We ran r²SCAN on a neutral ytterbium vacancy defect (VYb) (12-fold site) in Cu4Yb3Si4 in C2/m (33-atom host supercell, chemical potentials taken from the elemental phases) and found that its E_f is 3.77 eV.
We ran PET-MAD-S 1.6 (machine-learned potential) on a neutral aluminum vacancy defect (VAl) (5-fold site) in Al2Cu2Ca in P4/nmm (30-atom host supercell, chemical potentials taken from the elemental phases) and found that its E_f is 1.31 eV.
When a neutral oxygen vacancy defect (VO) in Sc6Mg2CO in Fm-3m (40-atom host supercell, chemical potentials taken from the elemental phases) is calculated with PBEsol, the E_f is 6.59 eV.
When a neutral titanium vacancy defect (VTi) in TiKS2 in R3m (28-atom host supercell, chemical potentials taken from the elemental phases) is calculated with vdW-DF3-opt1 (remark: doubtful: it includes the strain energy of another functional's geometry), the E_f is 3.02 eV.
We ran PBEsol on a neutral chromium vacancy defect (VCr) in Au3Cr in I4/mmm (Au-rich limit, 32-atom supercell) and found that its E_f is 0.58 eV.
We ran SevenNet-0 (machine-learned potential) on a neutral lanthanum vacancy defect (VLa) in AuMnLa2N in P4/mmm (30-atom host supercell, chemical potentials taken from the elemental phases) and found that its E_f is 1.91 eV.
We ran MACE-MPA-0 (machine-learned potential) on a neutral hafnium self-interstitial (Hf_i) in Hf2CSi in P6_3/mmc (32-atom host supercell, chemical potentials taken from the elemental phases) (remark: doubtful) and found that its E_f is 1.29 eV.
We ran PET-OMat-S (machine-learned potential) on a neutral sulfur antisite on the selenium site (SSe) (site 1 of 3) in W3TaS5Se3 in Cm (24-atom host supercell, chemical potentials taken from the elemental phases) (remark: doubtful: it includes the strain energy of another functional's geometry) and found that its E_f is -0.42 eV.
When a neutral hafnium vacancy defect (VHf) (site 1 of 2) in ZrHf2N2 in R3m (35-atom host supercell, chemical potentials taken from the elemental phases) is calculated with r²SCAN, the E_f is 3.19 eV.
When a neutral Al vacancy in Sc4Cu2GaAl in R-3m (32-atom cell, from the pure elements) is calculated with PET-OMat-S (machine-learned potential), the E_f is 1.77 eV.
We ran HSE06 on a neutral aluminum vacancy defect (VAl) (5-fold site) in Al2Ag2La in P4/nmm (40-atom host supercell, chemical potentials taken from the elemental phases) (remark: doubtful: it includes the strain energy of another functional's geometry) and found that its E_f is 1.42 eV.
When a neutral Al-on-Zr antisite in ZrGaAl2 in I4/mmm (36-atom cell, from the pure elements) is calculated with PET-OMAD-S (machine-learned potential), the E_f is 2.74 eV.
When a neutral Hf vacancy (next to 4 Au, 6 Hf and 3 Zn) in Hf4AuZn3 in Pmm2 (32-atom cell, from the pure elements) is calculated with r²SCAN, the E_f is 2.49 eV.
When a neutral boron vacancy defect (VB) (site 3 of 7) in B7P4AsSb2 in Cm (42-atom host supercell, chemical potentials taken from the elemental phases) is calculated with PBEsol, the E_f is 2.03 eV.
When a neutral cobalt vacancy defect (VCo) (next to 6 Co) in AgCo7Ta4 in R-3m (36-atom host supercell, chemical potentials taken from the elemental phases) is calculated with r²SCAN, the E_f is 1.93 eV.
When a neutral titanium vacancy defect (Va_Ti) in MnCrVTi in F-43m (32-atom host supercell, chemical potentials taken from the elemental phases) is calculated with MS-PBEl (remark: doubtful: it includes the strain energy of another functional's geometry), the E_f is 3.66 eV.
When a neutral indium vacancy defect (VIn) in Bi2InSr in P4/mmm (32-atom host supercell, chemical potentials taken from the elemental phases) is calculated with LDA (remark: doubtful: it includes the strain energy of another functional's geometry), the E_f is 0.54 eV.
When a neutral rhodium self-interstitial (Rh_i) in AgRh2Se4 in I4_1/amd (28-atom host supercell, chemical potentials taken from the elemental phases) is calculated with r2SCAN+rVV10 (remark: doubtful: it includes the strain energy of another functional's geometry), the E_f is 0.87 eV.
When a neutral platinum antisite on the lanthanum site (PtLa) (site 6 of 7) in Pt4RuLa7 in Cm (36-atom host supercell, chemical potentials taken from the elemental phases) is calculated with r2SCAN+D3(BJ), the E_f is 1.27 eV.
We ran PBEsol on a neutral Ga vacancy (site 1 of 3) in Sr2Pt3Ga4Sn in P-4m2 (30-atom cell, from the pure elements) and found that its E_f is 1.93 eV.
We ran PET-OMat-S (machine-learned potential) on a neutral zinc vacancy defect (VZn) (site 4 of 4) in Zn8Ag4La in C2/m (26-atom host supercell, chemical potentials taken from the elemental phases) and found that its E_f is 0.62 eV.
When a neutral Ge vacancy (site 2 of 2) in 4H-GeC in P63mc (32-atom cell, C-rich) is calculated with AM05 (remark: doubtful: it includes the strain energy of another functional's geometry), the E_f is 7.31 eV.
When a neutral antimony vacancy defect (VSb) in Ti6CSb2 in P-62m (27-atom host supercell, chemical potentials taken from the elemental phases) is calculated with HSE06 (remark: doubtful: it includes the strain energy of another functional's geometry), the E_f is 3.72 eV.
When a neutral aluminum antisite on the manganese site (AlMn) in Al8Mn4Sc in I4/mmm (26-atom host supercell, chemical potentials taken from the elemental phases) is calculated with HSE06 (remark: doubtful: it includes the strain energy of another functional's geometry), the E_f is -1.21 eV.